| Compound | System | Functional | Remark | Result |
|---|---|---|---|---|
| α-quartz SiO2(0001) surface with 9.7 geminal OH groups per nm² | etch step (*O)SiF3 + NH3(g) → *OH + SiF3(NH2)(g) (NH3 breaking the last Si-O back bond; once the site has reacted with 1 HF), lateral cell size: 1.44 nm² | r2SCAN+rVV10 | this method missed its lab check on barriers; a higher saddle may lie on the way | activation energy Ea with respect to the adsorbed reactant state 1.44 eV; energy of the transition state with respect to the infinitely separated reactants 0.64 eV; reverse barrier from an intermediate 0.63 eV |
| dimerized Si(100)-(2×1) with one terminal Si-Cl bond per dimer atom | etch step (*Si)2CCl2 + HCl(g) → (*Si)CHCl2 + *SiCl (HCl breaking the C-Si back bond; once the site has reacted with 1 Cl2; C in place of the reacting Si atom), lateral cell size: 1.18 nm² | r2SCAN+rVV10 | this method missed its lab check on barriers; a lower path may exist; includes the strain of a crowded layer | activation energy Ea with respect to the adsorbed reactant state 2.18 eV; energy of the transition state with respect to the infinitely separated reactants 2.02 eV; reverse activation energy 2.63 eV; overall activation barrier ΔE‡ (largest uphill difference between any state and a subsequent one) 2.18 eV |
| otherwise clean Si(001)-2×1, with one Ge atom just under the site | reaction H* + H* → H2(g) (recombinative desorption) at neighbouring atoms of two dimers in one row (Si-H and Si-H), 2.36 nm² cell | RPBE//r2SCAN+rVV10 | r2SCAN+rVV10 missed its lab check on barriers; a bare dimer is flat rather than buckled in some state | activation energy Ea 2.04 eV; Eb,rev referenced to the adsorbed products 0.11 eV |